Computed values

crystal & system & theory & remark & lower bound on the orders of magnitude by which uptake is faster on Cu(110) than on SiOCH at 150 °C & upper bound on log10 of the uptake-rate ratio, Cu(110) to SiOCH, at 150 °C \\
\hline
bare Cu(110) versus methylated amorphous SiO2 (a model of SiOCH), with 2.8 Si-CH3 and 1.4 OH per nm² & initial uptake of bis(ethylcyclopentadienyl)ruthenium with no inhibitor, precursor at 10 Pa & transition-state theory on optB88-vdW//r2SCAN+rVV10 (no better than guessing on published processes) & r2SCAN+rVV10 missed its lab check on sticking probabilities; first steps on ideal surfaces, not a film's selectivity; one patch of a glass that a learned potential made; the limits are for a further step that takes 1 s or no time; the slab may have a lower form; this approach missed its lab check on selectivity; uptake on Cu(110) may be too high; uptake on SiOCH may be too high & 11.9 & 15.6 \\